DFT results

According to DFT (r2SCAN), Li6YLuP4 (space group C2/m) has a mean P-site bond distance (CN = 10) of 2.718 Å.
According to DFT (r2SCAN), LiYAuAl (space group F-43m) has a formation energy of -0.7 eV/atom.